Computed values

| Crystal | Case | Theory | Remark | log10 of the surface reaction rate constant relative to the adsorbed state, k in s⁻¹, T = 250 °C |
|---|---|---|---|---|
| amorphous SiO2 surface bearing 4.1 OH groups per nm² | reaction O-H* + Ru(EtCp)2 → O-Ru(EtCp)* + EtCpH (Ru(EtCp)2 = bis(ethylcyclopentadienyl)ruthenium) at a full inhibitor layer of (diethylamino)trimethylsilane (bound by SiMe3(NEt2) + H* → SiC3H9* + C4H11N; 2.8 per nm²), 10 Pa gas pressure, 1.45 nm² cell | transition-state theory on rev-vdW-DF2//r2SCAN+rVV10 | not checked against measurements; from a constrained structure, not a true saddle; one patch of a glass that a learned potential made; the slab has a lower form; with estimated vibrations | -42.2 |